DFT results

## barium yttrium nickel oxide (Ba5Y8Ni4O21) (No. 87)
r2SCAN+U results
principal component of the electric field gradient at the nickel site: 5.55 ×10²¹ V/m²
η of the EFG at Ni: 0.02
absolute value of the nuclear quadrupole coupling constant of nickel: 21.7 MHz
highest ν_NQR(Ni): 10.9 MHz